{"compound": "KFeUS₃", "space_group": "Cmcm, orthorhombic", "method": "DFT (r2SCAN)", "states at the Fermi level [per eV per atom]": 0.33}
{"compound": "Fe₅Al₄Si", "space_group": "P4/mmm, tetragonal", "method": "DFT (r2SCAN)", "states at the Fermi level [per eV per atom]": 0.39}